DFT results

compound  case  functional  remark  net number of Rh atoms deposited per unit area per cycle at 200 °C [atoms/nm²]
thermal ALD of rhodium films on Rh(111) from the β-diketonate precursor Rh(acac)(CO)₂ with SiH₄ as the second reactant  doses: 10 Pa for 2 s then 100 Pa for 10 s, with 5 s purges, acac: acetylacetonate  a mean-field microkinetic model on r2SCAN+rVV10//rev-vdW-DF2 (worse than guessing on published processes)  this model missed its lab check; the model has no sink for the precursor's carbon, so any that stays limits growth; saturation is unsure, as dense layers rebuild the surface; the slab's lower magnetic state isn't used; no growth of Rh, with solid Si favoured; that may be false, as this functional puts deposition too far uphill  0.00